PET-OMat-S (machine-learned potential) predicts that tetragonal Bi2 La1 Y1 (space group P4/mmm, #123) has a bulk modulus B_0 of 48 GPa. r²SCAN gives orthorhombic Co1 Fe1 Rh1 V1 (space group Pmmm, #47) (remark: doubtful) a bulk modulus B_0 of 190 GPa.